GGA-PBEsol run on MgZnZrTiN4 in P2/m finished: m_e* = 0.49 m0
r2SCAN meta-GGA run on orthorhombic ordered Mg0.75Zn0.25O in Cmmm, +1.2% biaxial strain in the (001) plane finished: lattice parameter a = 6.030 angstrom, cell parameter along the b axis = 8.532 angstrom, c-axis length = 2.966 angstrom, calculated density = 4.402 g cm⁻³, mean distance to the closest neighbouring atom = 2.107 angstrom, smallest first-neighbour distance of magnesium = 2.092 angstrom
r²SCAN+D4 run on Sb4Se3 in R-3m finished: mean atomic volume = 28.6 Å3/atom
r²SCAN+D3(BJ)-ATM run on rhombohedral MoZnCdMgO6 in R3 (remark: without LO-TO splitting) finished: maximum zone-center phonon frequency (no LO-TO splitting) = 805 cm⁻¹
GGA-PBEsol run on tetragonal InPt2Ti2Sb in I-42d finished: mean atomic volume = 19.5 Å3/atom
GGA-PBEsol run on rhombohedral PtSe in R3m finished: formation energy = -0.16 eV atom⁻¹
GAM run on monoclinic Na2SiN2 in C2/m, on the lattice of Na2CN2 (remark: without LO-TO splitting) finished: maximum zone-center phonon frequency (no LO-TO splitting) = 1366 cm⁻¹
r2SCAN meta-GGA run on In3BN2P2 in P-4m2 finished: calculated density = 5.507 g cm⁻³, mean distance to the closest neighbouring atom = 2.134 angstrom, lattice parameter a = 3.553 angstrom, c-axis length = 10.63 angstrom, avg. 1NN shell distance (In site) = 2.174 angstrom
GGA-PBEsol run on Ti4N in Pm-3m, on the lattice of Zr4N finished: magnetic moment = 0.00 μB per atom
r2SCAN meta-GGA run on tetragonal Pb3W4La2SiC2 in I4mm finished: formation energy = 0.05 eV atom⁻¹
vdW-DF3-opt2 run on Ca2N2F in C2/c finished: formation energy = -1.79 eV atom⁻¹
LAK run on BaSrNi2O6 in Fm-3m (remark: doubtful: it includes the strain energy of another functional's geometry) finished: formation energy = -1.79 eV atom⁻¹